Compound  Case  Theory  Computed smallest direct gap [eV]  experiment
B3 ZnO  -4.5% uniaxial strain parallel to [111]  PBEsol  0.582  unstrained ZnO (zinc blende, F-43m): band gap = 3.27 eV